Calculated properties

* CdIn2S2Se2 (space group C2, No. 5): HSE06 calculated maximum bandgap in the neighbourhood of the Fermi energy 2.144 eV, calculated highest occupied to lowest unoccupied eigenvalue gap 2.144 eV; vs measured: CdIn2S2Se2 (phase not stated): band gap 1.95 eV (298 K)
* Hf4SnS7Se3 (space group P3m1), neutral Hf vacancy (site 3 of 4), 45-atom cell: DD-r2SCANH calculated maximum bandgap in the neighbourhood of the Fermi energy 1.411 eV, calculated highest occupied to lowest unoccupied eigenvalue gap 1.411 eV